{"formula": "K3Ir2H9", "sg": "#194", "xc": "r2SCAN meta-GGA", "mn* parallel to the (001) plane [m_0]": 1.6, "conduction-band effective mass along c [m_0]": 0.72}
{"formula": "Rb2TiCl4", "sg": "#139", "xc": "r²SCAN+U+rVV10", "basal-plane hole effective mass [m_0]": 3.5}
{"formula": "Mg5ZnIn", "sg": "#123", "xc": "r2SCAN meta-GGA", "remark": "metallic, and in good metals electrons carry most of the heat", "electronic thermal conductivity LσT at 300 K (Wiedemann–Franz) [W/(m K)]": 110, "B/G ratio": 1.88, "longitudinal wave velocity [km s⁻¹]": 4.78, "S-wave velocity VS [km s⁻¹]": 2.67, "average acoustic velocity [km s⁻¹]": 2.97, "Debye temperature TD [K]": 315, "κ_min [W/(m K)]": 0.71}
{"formula": "YCoRuP2", "sg": "#119", "xc": "r2SCAN meta-GGA", "spectral reflectance R(λ) at 450 nm [%]": 45, "spectral reflectance R(λ) at 550 nm [%]": 49, "spectral reflectance R(λ) at 633 nm [%]": 48, "spectral reflectance R(λ) at 650 nm [%]": 48}
{"formula": "Cu3Ni2RhO6", "sg": "#12", "xc": "r²SCAN+U", "O 2p orbital occupancy per atom": 5.0, "band center ε_2p − EF of occupied O states [eV]": -4.25}
{"formula": "YFeAl3", "sg": "#62", "xc": "r2SCAN meta-GGA", "(ρλ)_max (worst transport axis) [×10⁻¹⁶ Ω m²]": 53.9}
{"formula": "FeCo3", "sg": "Pm-3m", "xc": "r2SCAN meta-GGA", "unscreened Drude plasma frequency ħω_p [eV]": 7.17, "position of the lowest plasmon resonance [eV]": 11.94, "plasmonic quality factor −ε1/ε2 at 633 nm": 0.46, "solar absorptance αs (opaque) [%]": 32, "T_vis of a 10 nm film [%]": 22, "average imaginary part of the interband relative permittivity (800–2500 nm)": 29}
{"formula": "CuPS4", "sg": "C2/c", "xc": "r²SCAN+rVV10", "Bader volume averaged over Cu sites [Å³]": 14.5, "Bader volume averaged over P sites [Å³]": 10.1, "Bader volume averaged over S sites [Å³]": 29.9}
{"formula": "ZrTiCo11", "sg": "#44", "xc": "r2SCAN meta-GGA", "magnitude of CQ(Ti) [MHz]": 15.1, "highest-frequency Ti NQR line [MHz]": 3.14}
{"formula": "Cu4PtO5", "sg": "#10", "xc": "r²SCAN+U", "energy above hull (E_hull) [meV per atom]": 15, "volumetric mass density [g/cm^3]": 7.81, "E_form (SOC) [eV/atom]": -0.767}
{"formula": "Sn4SeS3", "sg": "Pmn21", "xc": "r²SCAN+rVV10", "hole density-of-states effective mass [m_0]": 1.2, "effective density of states in the valence band at 300 K [per cm³]": 3.4e+19, "valence-band separation Ev1 − Ev2 [eV]": 0.21}
{"formula": "K2AuVS4", "sg": "Fddd", "xc": "r²SCAN+rVV10", "calculated minimum direct energy gap [eV]": 1.19, "calculated band gap including spin-orbit coupling [eV]": 0.98}
{"formula": "Sr2UNpN6", "sg": "#12", "xc": "r2SCAN meta-GGA", "Bader volume averaged over Sr sites [Å³]": 17.1, "Bader volume averaged over U sites [Å³]": 14.8, "Bader volume averaged over Np sites [Å³]": 13.9, "Bader volume averaged over N sites [Å³]": 14.6}
{"formula": "Ti4GaAs", "sg": "P4/mcc", "xc": "r2SCAN meta-GGA", "(ρλ)_max (worst transport axis) [×10⁻¹⁶ Ω m²]": 32.5}
{"formula": "RbPuBrCl3", "sg": "#12", "xc": "r²SCAN+rVV10", "electron m* at 2° relative to the a axis [m_0]": 6.5, "electron effective mass along the b axis [m_0]": 12}
{"formula": "Mo3Ni", "sg": "#65", "xc": "r2SCAN meta-GGA", "nearest-neighbour bond length d(Mo–Ni) [Å]": 2.54, "shortest Mo–Mo bond length [Å]": 2.66}
{"formula": "Cs3Pu(PO4)2", "sg": "#12", "xc": "r2SCAN meta-GGA", "electron effective mass along the b axis [m_0]": 7.6}
{"formula": "Sr2RhPd3Bi4", "sg": "#115", "xc": "r²SCAN+rVV10", "hyperbolic spectral bandwidth Δ(ħω) [eV]": 0.00, "average imaginary part of the interband relative permittivity (800–2500 nm)": 30}
{"formula": "Sc4Rh2Ga", "sg": "#166", "xc": "r2SCAN meta-GGA", "N_3d(EF) of Sc in states/(eV·Sc atom)": 0.59, "N_4d(EF) of Rh in states/(eV·Rh atom)": 0.19, "N_4s(EF) of Ga in states/(eV·Ga atom)": 0.068, "N_4p(EF) of Ga in states/(eV·Ga atom)": 0.34}
{"formula": "CaIr3Si2", "sg": "#191", "xc": "r2SCAN meta-GGA", "Ir 5d orbital occupancy per atom": 8.2, "band center ε_5d − EF of occupied Ir states [eV]": -3.12, "Si 3p orbital occupancy per atom": 2.8, "band center ε_3p − EF of occupied Si states [eV]": -4.72}
{"formula": "Hf5Co4Rh", "sg": "#123", "xc": "r2SCAN meta-GGA", "Fermi-level density of states g(EF) in the presence of SOC [per eV per atom]": 0.45, "binding energy per atom relative to free atoms (SOC included) [eV/atom]": 5.90}
{"formula": "Fr2AgGa3F12", "sg": "R-3m", "xc": "HSE06 hybrid DFT", "calculated minimum direct energy gap [eV]": 4.69, "calculated band gap including spin-orbit coupling [eV]": 4.59, "calculated direct band gap with SOC [eV]": 4.59}
{"formula": "La2Ni3RhSb4", "sg": "#115", "xc": "r2SCAN meta-GGA", "plasma frequency ωp [eV]": 3.48, "square root of the mean-square Fermi velocity [×10⁵ m/s]": 4.50, "interconnect figure of merit ρλ [×10⁻¹⁶ Ω m²]": 19.6, "smallest principal plasma frequency [eV]": 2.72, "max. plasma freq. [eV]": 3.81, "product of resistivity and electron mean free path along the most favourable axis [×10⁻¹⁶ Ω m²]": 16.0}
{"formula": "Fr2H2Se", "sg": "#15", "xc": "r²SCAN+rVV10", "principal component of the electric field gradient at the selenium site [×10²¹ V/m²]": -0.68, "selenium electric field gradient (EFG) asymmetry parameter": 0.14}